DFT results

[r2SCAN+rVV10] Ga3 Se4 (P-43m, no. 215): ε″ (interband, 0.5 eV) = 13, ε″ (interband, 0.75 eV) = 4.9, ε″ (interband, 1 eV) = 0.45, ε″ (interband, 1.25 eV) = 0.86, ε″ (interband, 1.5 eV) = 2.1, ε″ (interband, 2 eV) = 0.21
[r²SCAN] Bi1 In1 N2 Ti4 (P-6m2, no. 187): ε″ (interband, 0.5 eV) = 45, ε″ (interband, 0.75 eV) = 41, ε″ (interband, 1 eV) = 42, ε″ (interband, 1.25 eV) = 30, ε″ (interband, 1.5 eV) = 29, ε″ (interband, 2 eV) = 18
[r²SCAN] Ag1 Pt1 Sn2 (P-3m1, no. 164): ε″ (interband, 3 eV) = 7.2, ε″ (interband, 5 eV) = 4.8
[r²SCAN] Al1 Hf4 Sn1 (I422, no. 97): ε″ (interband, 0.5 eV) = 44, ε″ (interband, 0.75 eV) = 27, ε″ (interband, 1 eV) = 26, ε″ (interband, 1.25 eV) = 22, ε″ (interband, 1.5 eV) = 17, ε″ (interband, 2 eV) = 15
[r²SCAN] Ba2ScSnO6 (Fm-3m): ε″ (interband, 0.5 eV) = 4.2, ε″ (interband, 0.75 eV) = 0.77, ε″ (interband, 1 eV) = 0.48, ε″ (interband, 1.25 eV) = 0.76, ε″ (interband, 1.5 eV) = 0.83, ε″ (interband, 2 eV) = 0.08
[r²SCAN] CeFe3B2 (Cmmm): ε″ (interband, 3 eV) = 14, ε″ (interband, 5 eV) = 9.1
[r²SCAN] Ba1 In3 (P6₃/mmc, no. 194): ε″ (interband, 3 eV) = 13, ε″ (interband, 5 eV) = 5.2
[r²SCAN] Ba2 Ge1 Pt3 Sn4 (P-4m2, no. 115): ε″ (interband, 0.5 eV) = 84, ε″ (interband, 0.75 eV) = 52, ε″ (interband, 1 eV) = 32, ε″ (interband, 1.25 eV) = 31, ε″ (interband, 1.5 eV) = 26, ε″ (interband, 2 eV) = 16
[r²SCAN] Cu2 Pd3 Y1 (P6/mmm, no. 191): ε″ (interband, 3 eV) = 9.6, ε″ (interband, 5 eV) = 5.0
[r²SCAN] Ca2 P3 Pt7 Zn1 (I-4m2, no. 119): ε″ (interband, 0.5 eV) = 30, ε″ (interband, 0.75 eV) = 26, ε″ (interband, 1 eV) = 41, ε″ (interband, 1.25 eV) = 46, ε″ (interband, 1.5 eV) = 39, ε″ (interband, 2 eV) = 20
[r2SCAN+rVV10] La4 Sb1 Se2 Si1 (P2/m, no. 10): ε″ (interband, 3 eV) = 7.8, ε″ (interband, 5 eV) = 7.9
[r²SCAN] CrB-type ScSi (Cmcm): ε″ (interband, 0.5 eV) = 9.1, ε″ (interband, 0.75 eV) = 29, ε″ (interband, 1 eV) = 24, ε″ (interband, 1.25 eV) = 16, ε″ (interband, 1.5 eV) = 12, ε″ (interband, 2 eV) = 13